DFT results

r2SCAN+rVV10 gives MnRhTe4 (P2/m, monoclinic) a magnetic moment of 0.00 μB per atom.
r2SCAN gives La2NiAl (R3m, rhombohedral) a quadrupole coupling size (Al) of 9.39 MHz and a highest NQR line (Al) of 2.82 MHz.